{"compound": "thermal atomic layer deposition of CoSi2 on the Co/Si-terminated CoSi2(110) surface using Co(iPr-DAD)2 followed by Si2H6", "system": "doses: 10 Pa for 2 s then 100 Pa for 10 s, with 5 s purges, iPr-dad: 1,4-diisopropyl-1,4-diazabutadiene", "method": "a mean-field microkinetic model on optB88-vdW//rev-vdW-DF2 (worse than guessing on published processes)", "remark": "this model missed its lab check; the model has no sink for the precursor's carbon, so any that stays limits growth; no growth of CoSi2, with solid Si3N4 favoured; that may be false, as this functional puts deposition too far uphill", "net per-cycle Co growth at 100 °C [atoms/nm²]": 0.00, "net per-cycle Si growth at 100 °C [atoms/nm²]": 0.00}